Simulation summary

1. AgBaGa$_{2}$In [Imm2, #44]: GGA-PBEsol density of states within about 0.2 eV of the Fermi level 0.403 states/eV per atom
2. KAgMnCl6 [P312]: SCAN+rVV10 net moment 0.33 μB/atom
3. Cd$_{6}$S$_{2}$Se$_{3}$Te [Pm, #6]: PET-MAD-S 1.6 (machine-learned potential) lowest optical phonon at the zone centre (negative if imaginary) 28.98 cm⁻¹
4. AgCu$_{2}$Ga [P4/mmm, #123], same cell size and shape as AuCu$_{2}$Ag: GGA-PBEsol elastic constant C13 105.2 GPa, elastic constant C33 117.2 GPa, elastic constant C44 62.61 GPa, Poisson's ratio (Hill average) 0.381, longitudinal speed of sound in a polycrystal 4.015 km/s, transverse speed of sound in a polycrystal 1.763 km/s
5. BiSSeSr [R3m, #160]: HSE06 density of states within about 0.2 eV of the Fermi level 0.405 states/eV per atom, mean Fermi velocity 4.947 10⁵ m/s
6. Mn$_{2}$P$_{2}$Sc [I4/mmm, #139]: PBEsol+DMFT largest lasting moment of a d shell in the paramagnet 0.610 μB, largest instantaneous moment of a d shell 1.944 μB, mass enhancement of the quasiparticles 1.658
7. C$_{4}$H$_{4}$TlI$_{3}$N$_{2}$ [P$\bar{1}$, #2]: HSEsol calculated band gap 2.80 eV
8. C$_{2}$N$_{5}$Nb$_{6}$Zr [Imm2, #44]: SevenNet-0 (machine-learned potential) (remark: without LO-TO splitting) top optical phonon 552 cm-1